{"compound": "InGaZnO4", "space_group": "P2/m", "system": "vacancy of In next to a vacancy of O, with its cations ordered, in its lowest form at each charge", "method": "HSEsol", "remark": "the supercell may bias an open shell's anisotropy; not checked against measurements", "dE_f/dε for biaxial strain in the (001) plane, tension positive, q = 0 [meV/%]": 44, "slope of defect formation energy vs. axial tensile strain, uniaxial stress in the [100] direction, q = 0 [meV/%]": 52}
{"compound": "alpha-Al2O3", "space_group": "R-3c", "system": "Ag on Al's site, in its lowest form at each charge", "method": "r2SCAN", "remark": "the supercell may bias an open shell's anisotropy; not checked against measurements", "dE_f/dε for biaxial strain in the (001) plane, tension positive, q = 0 [meV/%]": -252, "slope of defect formation energy vs. axial tensile strain, uniaxial stress in the [100] direction, q = 0 [meV/%]": -89}
{"compound": "cubic Y2O3", "space_group": "Ia-3", "system": "Mn on Y's site, in its lowest form at each charge", "method": "HSE06", "remark": "the supercell may bias an open shell's anisotropy; not checked against measurements", "slope of defect formation energy vs. (001) biaxial tensile strain, charge state -1, Fermi level at VBM [meV/%]": 24, "rate of change of the formation energy with uniaxial-stress tensile strain along [110], q = -1, Fermi energy at the valence band edge, lowest value over orientations [meV/%]": -3, "upper limit over orientations of the formation energy vs. tensile strain slope, uniaxial stress along [110], charge -1, Fermi energy at the valence band edge [meV/%]": 22}
{"compound": "MgO", "system": "B(Mg)-B(Mg), lowest-energy structure taken separately for each charge", "method": "r2SCAN", "remark": "the supercell may bias an open shell's anisotropy; not checked against measurements", "(dE_f/dε_∥)_min over orientations, (001) biaxial strain, tension positive, q = -1, E_F = E_VBM [meV/%]": -255, "max. slope of formation energy vs. (001) biaxial tensile strain across orientational variants of the defect, q = -1, E_F = VBM [meV/%]": 56, "rate of change of the formation energy with uniaxial-stress tensile strain along [110], q = -1, Fermi energy at the valence band edge, lowest value over orientations [meV/%]": -123, "upper limit over orientations of the formation energy vs. tensile strain slope, uniaxial stress along [110], charge -1, Fermi energy at the valence band edge [meV/%]": 118}
{"compound": "monoclinic HfO2", "space_group": "P21/c, no. 14", "system": "Si(Hf)-O(i), lowest-energy structure taken separately for each charge", "method": "DD-r2SCAN", "remark": "the supercell may bias an open shell's anisotropy; not checked against measurements", "slope of defect formation energy vs. (001) biaxial tensile strain, charge state +1, Fermi level at VBM [meV/%]": 142, "strain sensitivity of the charged-state formation energy at the VBM, q = +1, uniaxial tensile stress along [100], signed per unit tensile strain [meV/%]": 72}
{"compound": "m-ZrO2", "system": "Ge(Zr)-V(O), lowest-energy structure taken separately for each charge", "method": "r2SCAN", "remark": "the supercell may bias an open shell's anisotropy; not checked against measurements", "slope of defect formation energy vs. (001) biaxial tensile strain, charge state -1, Fermi level at VBM [meV/%]": -56, "strain sensitivity of the charged-state formation energy at the VBM, q = -1, uniaxial tensile stress along [100], signed per unit tensile strain [meV/%]": -74}
{"compound": "anatase TiO2", "space_group": "I41/amd, no. 141", "system": "Co(Ti) center, lowest-energy structure taken separately for each charge", "method": "r2SCAN", "remark": "the supercell may bias an open shell's anisotropy; not checked against measurements", "slope of defect formation energy vs. (001) biaxial tensile strain, charge state -2, Fermi level at VBM [meV/%]": -159, "strain sensitivity of the charged-state formation energy at the VBM, q = -2, uniaxial tensile stress along [100], signed per unit tensile strain [meV/%]": -64}
{"compound": "alpha-quartz SiO2", "space_group": "P3221, no. 154", "system": "Ga(Si) center, lowest-energy structure taken separately for each charge", "method": "HSE06", "remark": "the supercell may bias an open shell's anisotropy; not checked against measurements", "slope of defect formation energy vs. (001) biaxial tensile strain, charge state +1, Fermi level at VBM [meV/%]": -43, "rate of change of the formation energy with uniaxial-stress tensile strain along [100], q = +1, Fermi energy at the valence band edge, lowest value over orientations [meV/%]": -32, "upper limit over orientations of the formation energy vs. tensile strain slope, uniaxial stress along [100], charge +1, Fermi energy at the valence band edge [meV/%]": -6}